Calculated properties

* InAs (indium arsenide), Nb dopant on an In site (Nb$_\text{In}$), charge state +1, 1 unpaired electron: r2SCAN (remark: the host's gap nearly or wholly closes in this functional; sensitive to a small gap between the defect's levels) on-site force constant of Nb (softest direction) 12.5 eV/Å², on-site force constant of Nb (intermediate direction) 12.5 eV/Å², on-site force constant of Nb (stiffest direction) 14.1 eV/Å²